Task: estimate the r2SCAN+rVV10 result for the AbBcA BaCcB → AbBcA CbAaC slide of an α-In2Se3-type In2S3 bilayer, upper layer fourfold side up, lower fourfold side down (ε_biaxial = -2%, registry given bottom first, anions in caps) (remark: not checked against measurements).
Answer: absolute electrostatic potential step across an isolated α-In2Se3-type In2S3 layer on this lattice 1.672 V, monolayer C11^2D 96.1 N/m and monolayer C12^2D 42.0 N/m